First-principles data

| compound | symmetry | functional | average nearest-neighbor distance around Sr (CN = 7) [Å] | average nearest-neighbor distance around La (CN = 7) [Å] |
|---|---|---|---|---|
| Zn2Ag2LaSr3 | Cm, no. 8 | PBEsol | 3.298 | 3.252 |